Computed values

formula	system	theory	remark	Arrhenius parameter E<sub>a</sub> for the rate constant from the adsorbed state at 250 °C [eV]	log10 of the prefactor of the reaction from the adsorbed state in s⁻¹ at 250 °C	log10 of the rate constant from the adsorbed state in s⁻¹ at 250 °C	log k<sub>b</sub> (base 10, backward reaction, s⁻¹) at 250 °C	log10(r<sub>fwd</sub> / s⁻¹) per site at 250 °C, reverse reaction neglected
bare Cu(111)	reaction HfCp(OMe)3 → Hf(C5H5)(OMe)2* + OMe* (HfCp(OMe)3 = (cyclopentadienyl)trimethoxohafnium) at a full inhibitor layer of acetylacetone (enol) (bound by Hacac → C5H7O2* + ½ H2; 2.7 per nm²), less one molecule per cell,, 1.48 nm² cell, gas at 10 Pa	transition-state theory on r2SCAN+rVV10	not checked against measurements; a lower path may exist; the inhibitors move aside, over an unknown barrier; with estimated vibrations	0.68	13.1	6.6	11.4	-1.6